DFT results

According to DFT-PBEsol, InN3ScY (space group P3m1, trigonal) (-1% uniaxial strain along [0001]) has an energy relative to the unstrained structure of 1.257 meV atom⁻¹ and a uniaxial stress (tension positive) of -3.005 GPa. According to AM05, O6SnSr2Zr (space group P4/mmm, tetragonal) has a formation energy from the elements of -2.8 eV atom⁻¹.